r²SCAN run on amorphous oxide with a metal composition of In:Ga:Zn = 3:1:1, O atom (bonded to 1 In and 2 Ga; 3.98 Å from the defect) at interstitial H (charge -1; as H on metal; nearest metals In at 1.7 Å, Ga at 2.4 Å, Ga at 2.9 Å, In at 2.9 Å and In at 3.2 Å) (remark: such values missed their lab check; a learned potential made the glass; usually not the lowest form at this charge) finished: ¹⁷O NMR quadrupolar coupling parameter C_Q = 5.22 MHz, asymmetry parameter of the nuclear quadrupole interaction = 0.75
r²SCAN on HSE06 geometries run on HfZrO₄ (HZO) in Pc, Y on the Hf site, polar orthorhombic phase, Hf and Zr in alternate (001) planes, charge +1, spin 1, about C1 symmetry, nucleus: O with 2 Hf at 2.06 to 2.12 Å and 1 Zr at 2.19 Å, 2.72 Å from the atom with the most spin (remark: a lower, rearranged state exists; the defect's images may have set the spin's place) finished: ¹⁷O quadrupolar coupling constant CQ = 0.85 MHz, Voronoi spin population of the atom = 0.054 electrons